First-principles data

formula & space group & theory & result \\
\hline
Cu₂MgSiS₄(010) surface & Pmn2₁ & r2SCAN meta-GGA & ionization energy 5.29 eV \\
Ca₃BN₃ & P4/mmm & r²SCAN+rVV10 & formation energy -1.32 eV per atom \\
AgCuCdSiS4 & I-4 & r2SCAN meta-GGA & lattice thermal conductivity along a at 300 K by the Boltzmann equation in r2SCAN 1.78 W/(m K); lattice thermal conductivity along b at 300 K by the Boltzmann equation in r2SCAN 1.78 W/(m K); lattice thermal conductivity along c at 300 K by the Boltzmann equation in r2SCAN 1.28 W/(m K); free path beyond which half of the heat is carried at 300 K by the Boltzmann equation in r2SCAN 50.8 nm; mean lattice thermal conductivity with one isotope of each element at 300 K by the Boltzmann equation in r2SCAN 1.62 W/(m K); share of the heat-carrying phonons' scattering that is by four-phonon collisions at 300 K by the Boltzmann equation in r2SCAN 22.2 % \\
ZrW4O12 & P21/c & HSE06 hybrid DFT & computed band gap 1.47 eV \\